DFT results

Task: estimate the HSE06 result for Gd₃CuO₆ in P-1, no. 2 (temperature: 300).
Answer: proportion of heat-carrying phonon scattering due to 4-phonon interactions at room temperature (Peierls-Boltzmann equation, HSE06 hybrid functional) 15.8 % and phonon mean free path at which the normalized cumulative κL reaches 0.5 (BTE with HSE06, T = 300 K) 19.1 nm

Q: What does HSE06 give for Na₃MoO₄ in Pmn2₁, no. 31 (temperature: 300)?
A: The proportion of heat-carrying phonon scattering due to 4-phonon interactions at room temperature (Peierls-Boltzmann equation, HSE06 hybrid functional) is 21.0 % and the phonon mean free path at which the normalized cumulative κL reaches 0.5 (BTE with HSE06, T = 300 K) is 18.0 nm.

Task: estimate the HSE06 result for Li4MnGeO6 in C2 (temperature: 300).
Answer: proportion of heat-carrying phonon scattering due to 4-phonon interactions at room temperature (Peierls-Boltzmann equation, HSE06 hybrid functional) 15.3 % and phonon mean free path at which the normalized cumulative κL reaches 0.5 (BTE with HSE06, T = 300 K) 28.0 nm

Q: What does HSE06 give for ordered Sc₃.₅In₁.₅N in I4/mmm, no. 139 (temperature: 300)?
A: The proportion of heat-carrying phonon scattering due to 4-phonon interactions at room temperature (Peierls-Boltzmann equation, HSE06 hybrid functional) is 5.3 % and the phonon mean free path at which the normalized cumulative κL reaches 0.5 (BTE with HSE06, T = 300 K) is 62.4 nm.

Q: What does HSE06+D3 give for InGeTe in R-3m?
A: The proportion of heat-carrying phonon scattering due to 4-phonon interactions at room temperature (Peierls-Boltzmann equation, HSE06 hybrid functional) is 18.4 % and the phonon mean free path at which the normalized cumulative κL reaches 0.5 (BTE with HSE06, T = 300 K) is 72.1 nm.

Task: estimate the HSE06 result for ZnMnF₆ in R-3, no. 148 (temperature: 300).
Answer: proportion of heat-carrying phonon scattering due to 4-phonon interactions at room temperature (Peierls-Boltzmann equation, HSE06 hybrid functional) 19.4 % and phonon mean free path at which the normalized cumulative κL reaches 0.5 (BTE with HSE06, T = 300 K) 12.6 nm

Q: What does HSE06 give for CuV2O6 in P-1 (temperature: 300)?
A: The proportion of heat-carrying phonon scattering due to 4-phonon interactions at room temperature (Peierls-Boltzmann equation, HSE06 hybrid functional) is 23.6 % and the phonon mean free path at which the normalized cumulative κL reaches 0.5 (BTE with HSE06, T = 300 K) is 4.0 nm.

Q: What does HSE06 give for NiSc7Br12 in R-3 (temperature: 300)?
A: The proportion of heat-carrying phonon scattering due to 4-phonon interactions at room temperature (Peierls-Boltzmann equation, HSE06 hybrid functional) is 7.5 % and the phonon mean free path at which the normalized cumulative κL reaches 0.5 (BTE with HSE06, T = 300 K) is 18.1 nm.

Task: estimate the HSE06 result for TiV(PO₄)₂ in C2/m, no. 12 (temperature: 300).
Answer: proportion of heat-carrying phonon scattering due to 4-phonon interactions at room temperature (Peierls-Boltzmann equation, HSE06 hybrid functional) 3.4 % and phonon mean free path at which the normalized cumulative κL reaches 0.5 (BTE with HSE06, T = 300 K) 41.0 nm

Q: What does HSE06 give for Cu₂VO₃(AsO₄) in Cc, no. 9 (temperature: 300)?
A: The proportion of heat-carrying phonon scattering due to 4-phonon interactions at room temperature (Peierls-Boltzmann equation, HSE06 hybrid functional) is 28.4 % and the phonon mean free path at which the normalized cumulative κL reaches 0.5 (BTE with HSE06, T = 300 K) is 11.1 nm.

Q: What does HSE06+D3 give for Sn₂Te₃ in R-3m, no. 166?
A: The proportion of heat-carrying phonon scattering due to 4-phonon interactions at room temperature (Peierls-Boltzmann equation, HSE06 hybrid functional) is 8.0 % and the phonon mean free path at which the normalized cumulative κL reaches 0.5 (BTE with HSE06, T = 300 K) is 13.4 nm.